Computed values

| Crystal | Case | Method | Remark | Result |
|---|---|---|---|---|
| gaseous SiCl2BrI | name: bromodichloroiodosilane | ωB97M-V//ωB97X-D3(BJ) | - | change in the cation's energy on relaxing from the neutral's geometry -0.41 eV |
| gaseous MgCp(NHMe) | name: (cyclopentadienyl)(methylamido)magnesium | ωB97M-V//ωB97X-D3(BJ) | - | change in the cation's energy on relaxing from the neutral's geometry -0.26 eV |
| gaseous CHF2 | name: difluoromethyl radical | ωB97M-V//ωB97X-D3(BJ) | - | change in the cation's energy on relaxing from the neutral's geometry -1.40 eV |
| gaseous TaCl4(OAc) | name: (acetato)tetrachlorotantalum | ωB97M-V//ωB97X-D3(BJ) | - | change in the cation's energy on relaxing from the neutral's geometry -1.10 eV; change in the anion's energy on relaxing from the neutral's geometry -0.29 eV |
| gaseous AlMe(Me-amd) | name: (N,N'-dimethylacetamidinato)(methyl)aluminium | ωB97M-V//ωB97X-D3(BJ) | - | change in the cation's energy on relaxing from the neutral's geometry -1.10 eV; change in the anion's energy on relaxing from the neutral's geometry -0.33 eV |
| gaseous Rh(CO)4 | name: tetracarbonylrhodium | ωB97M-V//ωB97X-D3(BJ) | - | change in the cation's energy on relaxing from the neutral's geometry -0.99 eV; change in the anion's energy on relaxing from the neutral's geometry -0.66 eV |
| gaseous GaMe2(CH2Ph) | name: (benzyl)dimethylgallium | ωB97M-V//ωB97X-D3(BJ) | - | change in the cation's energy on relaxing from the neutral's geometry -0.61 eV |
| gaseous CrO2I2 | name: diiododioxochromium | ωB97M-V//ωB97X-D3(BJ) | spin-contaminated | change in the cation's energy on relaxing from the neutral's geometry (the cation is rearranged) -0.46 eV |
| gaseous InMe2(OH2) | name: aquadimethylindium | ωB97M-V//ωB97X-D3(BJ) | - | change in the cation's energy on relaxing from the neutral's geometry -1.36 eV; change in the anion's energy on relaxing from the neutral's geometry (the anion is in loosely held pieces) -0.75 eV |
| gaseous InCl3(NCMe) | name: (acetonitrile)trichloroindium | ωB97M-V//ωB97X-D3(BJ) | - | change in the cation's energy on relaxing from the neutral's geometry -1.03 eV |
| gaseous IrF2Cl2 | name: dichlorodifluoroiridium | ωB97M-V//ωB97X-D3(BJ) | a ground state's spin is unsure; spin-contaminated | change in the cation's energy on relaxing from the neutral's geometry -0.62 eV |
| gaseous SiCl3(NMe2) | name: trichloro(dimethylamino)silane | ωB97M-V//ωB97X-D3(BJ) | - | change in the cation's energy on relaxing from the neutral's geometry -0.59 eV |
| gaseous SiH3(OMe) | name: methoxysilane | ωB97M-V//ωB97X-D3(BJ) | - | change in the cation's energy on relaxing from the neutral's geometry -0.46 eV |
| gaseous YCl2(NEtMe) | name: dichloro(ethylmethylamido)yttrium | ωB97M-V//ωB97X-D3(BJ) | - | change in the cation's energy on relaxing from the neutral's geometry (the cation is rearranged) -0.70 eV; change in the anion's energy on relaxing from the neutral's geometry -0.13 eV |
| gaseous InMe2Cl | name: chlorodimethylindium | ωB97M-V//ωB97X-D3(BJ) | - | change in the cation's energy on relaxing from the neutral's geometry -0.80 eV |
| gaseous AlCl3(CO) | name: carbonyltrichloroaluminium | ωB97M-V//ωB97X-D3(BJ) | - | change in the cation's energy on relaxing from the neutral's geometry -0.61 eV; change in the anion's energy on relaxing from the neutral's geometry -1.18 eV |
| gaseous CuH2 | name: copper dihydride | ωB97M-V//ωB97X-D3(BJ) | spin-contaminated | change in the cation's energy on relaxing from the neutral's geometry (the cation is rearranged) -3.32 eV |
| gaseous MnBr2 | name: manganese dibromide | ωB97M-V//ωB97X-D3(BJ) | spin-contaminated | change in the cation's energy on relaxing from the neutral's geometry -0.22 eV |
| gaseous Cu(acac)(PF3) | name: (acetylacetonato)(trifluorophosphine)copper | ωB97M-V//ωB97X-D3(BJ) | - | change in the cation's energy on relaxing from the neutral's geometry -0.40 eV |
| gaseous AlH2(NHMe) | name: dihydrido(methylamido)aluminium | ωB97M-V//ωB97X-D3(BJ) | - | change in the cation's energy on relaxing from the neutral's geometry -0.45 eV |
| gaseous TaHCl4 | name: tetrachlorohydridotantalum | ωB97M-V//ωB97X-D3(BJ) | - | change in the cation's energy on relaxing from the neutral's geometry -1.03 eV; change in the anion's energy on relaxing from the neutral's geometry -0.38 eV |
| gaseous FCN | name: cyanogen fluoride | ωB97M-V//ωB97X-D3(BJ) | - | change in the cation's energy on relaxing from the neutral's geometry -0.34 eV |
| gaseous WH2F4 | name: tetrafluorodihydridotungsten | ωB97M-V//ωB97X-D3(BJ) | - | change in the cation's energy on relaxing from the neutral's geometry (the cation is rearranged) -3.12 eV; change in the anion's energy on relaxing from the neutral's geometry -0.50 eV |
| gaseous SiHFClI | name: chlorofluoroiodosilane | ωB97M-V//ωB97X-D3(BJ) | - | change in the cation's energy on relaxing from the neutral's geometry -0.38 eV |